First-principles data

YNiGe (Pnma) / r2SCAN (remark: metallic, and in good metals electrons carry most of the heat) / Wiedemann–Franz estimate of κe at T = 300 K: 19 W/mK / B/G: 1.77 / longitudinal acoustic velocity: 5.33 km/s / transverse sound velocity: 3.03 km/s / average speed of sound: 3.37 km/s / Debye temp.: 385 K / minimum lattice thermal conductivity: 0.94 W/mK